DFT results

Formula & Space group & Functional & Result \\
\hline
C$_{14}$H$_{16}$B$_{2}$FeO$_{4}$ & C2/m & r2SCAN+rVV10 & hole mass (along b) 49 m_e \\
RbGaAl$_{2}$Br$_{8}$ & R$\bar{3}$ & r2SCAN+rVV10 & hole mass (in the ab plane) 2.5 m_e; hole mass (along c) 11 m_e \\
PbSiO$_{3}$ & P2/c & r²SCAN & hole mass (along b) 1.2 m_e; hole mass (along [101]) 5.1 m_e; hole mass (at 9° from [10−1]) 13 m_e \\
Ti$_{4}$OS$_{8}$Cl$_{6}$ & C2/c & r2SCAN+rVV10 & hole mass (at 15° from the normal to the bc plane) 3.5 m_e; hole mass (at 15° from c) 18 m_e \\
NaAgBi$_{2}$S$_{4}$ & I$\bar{4}$m2 & r²SCAN & hole mass (in the ab plane) 0.41 m_e; hole mass (along c) 5.8 m_e \\
K$_{2}$GaSb$_{2}$ & Pnma & r2SCAN+rVV10 & hole mass (along a) 1.6 m_e; hole mass (along b) 8.9 m_e; hole mass (along c) 9.3 m_e \\
FeSi$_{4}$P$_{4}$ & P1 & r²SCAN & hole mass (at 35° from the normal to the ac plane) 1.4 m_e; hole mass (at 34° from c) 2.6 m_e; hole mass (at 34° from the normal to the bc plane) 3.2 m_e \\
Rb$_{3}$Na$_{2}$PbF$_{9}$ & P$\bar{3}$m1 & r²SCAN & hole mass (in the ab plane) 5.5 m_e \\
LuWO$_{4}$Cl & C2/m & r²SCAN & hole mass (along c) 0.57 m_e \\
C$_{12}$H$_{12}$NO$_{2}$P & P2$_{1}$ & r2SCAN+rVV10 & hole mass (along b) 2.2 m_e \\
C$_{7}$H$_{10}$N$_{2}$O$_{2}$ & P$\bar{1}$ & r2SCAN+rVV10 & hole mass (at 14° from a) 3.8 m_e; hole mass (at 7° from the normal to the ab plane) 17 m_e; hole mass (at 12° from b) 21 m_e \\
CuSe$_{6}$Cl$_{2}$ & P$\bar{1}$ & r2SCAN+rVV10 & hole mass (at 2° from a) 2.5 m_e; hole mass (at 14° from c) 4.4 m_e; hole mass (at 14° from the normal to the ac plane) 6.1 m_e \\